DFT results

Within DFT-PBEsol, Sr2ZrRuO6 [I4/m] (-0.8% biaxial strain in the (100) plane) is found to have an electronic DOS in a window of about ±0.2 eV centered on the Fermi energy of 0.269 states/eV per atom, a near-EF spin polarization of -94.88 % and a maximum local spin moment of 1.401 μB.
CoNiGeSi [Pmm2] was studied in WC, where its electronic DOS in a window of about ±0.2 eV centered on the Fermi energy equals 0.536 states/eV per atom and its average vF equals 3.074 10⁵ m/s.
hexagonal Ru5Pt3 [P-6m2] ((0001) in-plane biaxial strain of +2%) was studied in vdW-DF-C09, where its electronic DOS in a window of about ±0.2 eV centered on the Fermi energy equals 1.177 states/eV per atom.
Within DFT-r2SCAN, orthorhombic SnSi3C2Ge2 [Pmm2] ((001) in-plane biaxial strain of +1.6%) is found to have an electronic DOS in a window of about ±0.2 eV centered on the Fermi energy of 0.212 states/eV per atom and a mean in-plane stress σ∥ (positive = tensile) of 0.374 GPa.
Within rev-vdW-DF2, trigonal hafnium diselenide [P-3m1] (fixed HfS2 cell) is found to have an electronic DOS in a window of about ±0.2 eV centered on the Fermi energy of 0.087 states/eV per atom.
orthorhombic VNbO4 [Cmmm] (under an applied pressure of 8 GPa) was studied in DFT-r2SCAN, where its electronic DOS in a window of about ±0.2 eV centered on the Fermi energy equals 0.402 states/eV per atom, its near-EF spin polarization equals 80.57 % and its maximum local spin moment equals 1.566 μB.
Within DFT-PBEsol, tetragonal NbSF2 [P4/mmm] ((001) in-plane biaxial strain of -1.5%) is found to have an electronic DOS in a window of about ±0.2 eV centered on the Fermi energy of 0.427 states/eV per atom, an average vF of 5.307 10⁵ m/s and a mean in-plane stress σ∥ (positive = tensile) of -4.516 GPa.
trigonal MgTl2C2 [P-3m1] was studied in DFT-r2SCAN, where its electronic DOS in a window of about ±0.2 eV centered on the Fermi energy equals 0.364 states/eV per atom.
Within DFT-PBE, WIrO4 [P-6m2] is found to have an electronic DOS in a window of about ±0.2 eV centered on the Fermi energy of 0.955 states/eV per atom.
Within DFT-r2SCAN, dyscrasite (Ag3Sb) [Pmm2] ((100) in-plane biaxial strain of -2%) is found to have an electronic DOS in a window of about ±0.2 eV centered on the Fermi energy of 0.269 states/eV per atom and a mean in-plane stress σ∥ (positive = tensile) of -1.104 GPa.
Within DFT-PBEsol, a 2D sheet of Sc2C2IBr is found to have an electronic DOS in a window of about ±0.2 eV centered on the Fermi energy of 0.332 states/eV per atom.
Within LDA (VWN), Ag6InSn [P4/mmm] (+1% biaxial strain in the (100) plane) (remark: doubtful) is found to have an electronic DOS in a window of about ±0.2 eV centered on the Fermi energy of 0.277 states/eV per atom.